Computed values

NaAgLiRhH6 in F-43m
functional: DFT-PBEsol
hole mass (harmonic mean over directions): 0.832 m_e
shear modulus (Hill average): 33.72 GPa
Young's modulus (Hill average): 85.35 GPa
highest zone-centre vibration of the computed cell: 2060 cm⁻¹
Poisson's ratio (Hill average): 0.266
longitudinal speed of sound in a polycrystal: 4.720 km/s

ordered Hg0.6Zn0.4Te in Imm2, orthorhombic
functional: r2SCAN+D4
remark: doubtful: the gap is so narrow that the bands may be inverted
hole mass (harmonic mean over directions): 0.072 m_e